Simulation summary

crystal	space group	case	theory	remark	result
cubic CuNbF6	Fm-3m	-	PBE0	-	cell volume per atom 17.7 Å^3/atom
monoclinic Te5Se3O16	Pm	-	r2SCAN+D4	-	cell volume per atom 15.3 Å^3/atom
LaAlOTe2	Pca21	-	GAM	-	calculated VBM–CBM gap 0.73 eV
cubic BaCaAuBi	F-43m	-	r2SCAN	-	m_e* 0.15 m₀
trigonal Ba3Zr2PbO9	P-3m1	-	r2SCAN+rVV10	-	cell volume per atom 15.0 Å^3/atom
orthorhombic K2Na2MgZn3P4	Fmm2	-	PBEsol	-	E_f -0.46 eV per atom
InAl2N3	I-4m2	at 20 GPa	HSE06	-	calculated VBM–CBM gap 3.48 eV
Mo3S3Se2Te	P3m1	-	rVV10	-	lattice parameter a 3.328 angstrom; c-axis lattice parameter 19.33 angstrom; density ρ 5.995 g/cm^3; mean nearest-neighbor separation 2.522 angstrom
monoclinic Ge5Sn	P21	-	GFN1-xTB (tight binding)	-	cell volume per atom 22.5 Å^3/atom
trigonal Hf5S3Se5Te2	P3m1	ε_biax = +4.5% in the (0001) plane	vdW-DF-C09	doubtful: the gap is so narrow that the bands may be crossed or inverted	calculated VBM–CBM gap 0.11 eV
PbCl2F	I4/mmm	-	HSE06	-	E_f -1.26 eV per atom
orthorhombic V6CN5	Amm2	-	PBEsol	without LO-TO splitting	highest optical phonon frequency at Γ 756 1/cm